Formula & Symmetry & Case & Functional & Remark & Result \\
\hline
polar orthorhombic hafnium dioxide & Pca21 & Ta-Zr pair (Ta_Hf–Zr_Hf), charge 0, spin 1/2, about C1 symmetry, nucleus: Ta with 7 O at 2.02 to 2.26 Å, part of the defect and with the most spin & hybrid DFT (HSE06) & transition-metal guests' couplings missed their lab check; much of the isotropic part may be the PAW potential's error; the PAW potential made test molecules' isotropic parts too large; the electron may be partly the host's own; the orbital term is left out, and may be large; the isotropic part lacks core polarization; in a test radical the isotropic part was over 25% off the all-electron value & isotropic ¹⁸¹Ta hyperfine coupling a -474 MHz \\
amorphous phase of In-Ga-Zn-O with 1:4:1 cation stoichiometry & - & O atom (bonded to 1 In and 2 Ga; 2.92 Å from the defect) at an O vacancy holding two H (charge 0; as two H on metals; the missing O was bonded to 1 In, 1 Ga and 1 Zn; nearest metals Ga at 1.7 Å, Zn at 2.1 Å, In at 2.3 Å, Ga at 3.3 Å and Ga at 3.7 Å) & LAK on r²SCAN geometries & such values missed their lab check; a learned potential made the glass & quadrupole coupling C_Q of ¹⁷O 5.62 MHz \\
unsupported 6-cation-layer Hf0.5Zr0.5O2 (101) slab cleaved from the tetragonal P42/nmc phase & - & indexed on a 3.6 × 3.6 × 5.2 Å cell, Hf and Zr in alternate planes, with 2 H2O taken up on each face, doped with 2 La for Hf and 1 O vacancy per 45 Å² cell, dopants in the second cation layer at the face with the higher vacuum level before doping & PBEsol on r²SCAN+rVV10 geometries & not checked against measurements; sensitive to the arrangement of H & change on doping in the vacuum-level step (face with the higher vacuum level before doping minus face with the lower vacuum level before doping) 0.57 eV \\
hexagonal lanthanum(III) oxide & P-3m1 & Zr-vacancy pair (Zr_La–V_O), charge +2, spin 1/2, on the O site with 4 La at a mean 2.39 Å, about C3v symmetry, nucleus: Zr with 6 O at 2.14 to 2.18 Å, part of the defect, 4.04 Å from the atom with the most spin & DD-PBE0 on HSE06 geometries & hardly checked against measurements for such a metal; the isotropic part is numerically unsure by about 3 MHz; the isotropic part lacks core polarization & isotropic ⁹¹Zr hyperfine coupling a 4.68 MHz \\
N2 adsorbed on CH3-precovered Ru(0001) with 5.9 CH3 per nm² & - & surface cell area 1.02 nm² & rev-vdW-DF2 & - & net Bader charge on the adsorbate -0.34 e; work function change on adsorption 0.41 eV; highest harmonic wavenumber of the adsorbate 2058 cm-1 \\
aqueous-phase Ti–O bond scission by HF + H3O⁺ in the TiO2 model cluster Ti(OH)3-OTi(OH)3 & - & with 3 extra waters treated explicitly, 1 mol L⁻¹ preassembled etchant, metal first coordinates the incoming group & r²SCAN-D4/SMD//B3LYP-D4 & this method missed its lab check; the change with temperature is unreliable; rough, as its top isn't a saddle; the metal has fewer neighbors than in many solids, so may react far more easily than its film; the metal may hold too few waters; ωB97M-V's barriers on metals are below measured ones; forms with a further bridge, which can be much lower, were left out & log10 of the Eyring rate per bond in s⁻¹ (80 °C, 1 mol/L of preassociated etchant) 3.1 \\
clean β-Ga2O3 (010) surface & - & ordered monolayer of the sulfonic acid C18H38O3S (R-SO3H → RSO3* + H*, R = octadecyl, H* on a surface anion), coverage 4.37 molecules nm⁻², 3 per surface cell & optB88-vdW on rev-vdW-DF2 geometries & this kind of calculation missed its lab check; such changes were mostly too negative & change in work function on coating (the step in the vacuum level, with no band bending) -1.21 eV \\
4H-silicon carbide & P63mc & interstitial F (F_i), 4H structure, net charge +1 & DFT-PBEsol & rough, as an atom is too loosely held to be harmonic & on-site force constant of F (softest direction) 1.4 eV/Å²; on-site force constant of F (intermediate direction) 5.6 eV/Å²; on-site force constant of F (stiffest direction) 36.5 eV/Å² \\
amorphous phase of In-Ga-Zn-O with 1:2:1 cation stoichiometry & - & O atom (bonded to 1 In and 2 Zn; to 1 In, 1 Ga and 2 Zn without the defect; 2.30 Å from the defect) at an O vacancy (charge +2; the missing O was bonded to 1 In, 1 Ga and 1 Zn; nearest metals In at 2.1 Å, Zn at 2.3 Å, Ga at 2.6 Å, Ga at 3.7 Å and Ga at 3.9 Å) & HSE06 on r²SCAN geometries & such values missed their lab check; a learned potential made the glass & quadrupole coupling C_Q of ¹⁷O 6.77 MHz \\
chlorine-passivated Si0.5Ge0.5(100)-2×1 surface with a single Cl bonded to every dimer atom & - & etch step H(g) → H (on the site's neighbour Si), with none of the surface's bonds parted (the first reaction of H• near the Si-Si back bond of (*Si)2SiCl2; once the site has reacted with 1 Cl2), near the site: one Si that starts bonded to Si at 2.33, Si at 2.35, Si at 2.35 and Ge at 2.41 Å, 1.22 nm² cell & transition-state theory on RPBE//r²SCAN+rVV10 & r2SCAN+rVV10 missed its lab check on barriers; another bond may react more easily; includes the strain of a crowded layer; one random arrangement of the alloy; semilocal DFT tends to lower or remove radicals' barriers; the saddle may be that of another motion & log10 of the rate of crossing the barrier in s⁻¹ (from the gas at 1 Torr, per free site, 25 °C) -0.5; log10 of the rate of crossing the barrier in s⁻¹ (from the gas at 1 Torr, per free site, 250 °C) 2.0; log10 of the rate of crossing the barrier in s⁻¹ (from the gas at 1 Torr, per free site, 600 °C) 3.3 \\
α-cristobalite SiO2(101) slab bearing 4.9 single silanols (≡Si-OH) per square nanometer of surface & - & band of the C-H stretch of CH bonded to two C and O (one mode per cell) at the reacting site after the step O-HfCl3* + iPrOH → O-HfCl2(OiPr)* + HCl (earlier: HfCl4 binds at O-H and loses Cl as HCl), cell area 1.6 nm² & rev-vdW-DF2 & such values missed their lab check in r2SCAN+rVV10; the product may have lower forms & harmonic wavenumber 2912 cm-1 \\
saddle point for F migration into the Al-terminated (110) surface of Al3Ti & - & 1.4 F/nm², most stable subsurface site at depth ≤ 2.15 Å ↔ most stable site at depth 2.15–5 Å & rev-vdW-DF2 & - & largest displacement of a host atom 0.78 Å; strain energy of the host lattice 0.81 eV \\